pyrochlore La2Hf2O7 (Fd-3m) / PBEsol, on the structure from r2SCAN / clamped-ion dielectric permittivity within GGA-PBEsol: 4.69
Bi₂Mo₂O₉ (Pbcn, No. 60) / PBEsol, on the structure from r2SCANh / clamped-ion dielectric permittivity within GGA-PBEsol: 6.14
Bi₂MgMnO₆ (R3, No. 146) / PBEsol, on the structure from r2SCAN+U / clamped-ion dielectric permittivity within GGA-PBEsol: 7.69
double perovskite barium indium niobate / PBEsol, on the structure from r2SCANh / clamped-ion dielectric permittivity within GGA-PBEsol: 4.97
CaMg₂N₂ (calcium magnesium nitride) (P3̄m1, No. 164) / PBEsol, on the structure from r2SCAN / clamped-ion dielectric permittivity within GGA-PBEsol: 5.81